Simulation summary

| formula | functional | shortest distance across [Å] | interface dipole [eV] |
|---|---|---|---|
| Nb(110)/CdZnTe2(100) [zincblende (110)] | r²SCAN+rVV10 | 2.67 | 0.805 |
| Al(100)/Ba2ZrO4(001) | r²SCAN+rVV10 | 1.79 | 3.04 |
| TaP(101)/BeTe(100), coincidence cell 2 | r²SCAN+rVV10 | 2.00 | -1.00 |
| W2C(010)/Sr2Si(100) | r²SCAN+rVV10 | 2.15 | 2.54 |
| Cu(111)/SiSe2(100), coincidence cell 4 | r²SCAN+rVV10 | 2.46 | 0.934 |
| tetragonal MoO2(101)/HoNiSb(110) | r²SCAN+rVV10 | 1.90 | -0.136 |
| Ti5Se4(100)/GaAs(110) | r²SCAN+rVV10 | 2.54 | -1.17 |
| PdAs2(100)/CrN(100) | r²SCAN+rVV10 | 2.51 | 1.14 |
| F-43m NiMnSb(100) on P41212 TeO2(101) | r²SCAN+rVV10 | 1.85 | -0.953 |
| Pb(111)/TiO2(100) (P42/mnm) | r²SCAN+rVV10 | 2.52 | -1.76 |
| Ir2P(110)/MgAl2O4(110) | r²SCAN+rVV10 | 2.03 | 0.214 |
| TiRu(110)/monoclinic Al2O3(100) | r²SCAN+rVV10 | 2.19 | 1.35 |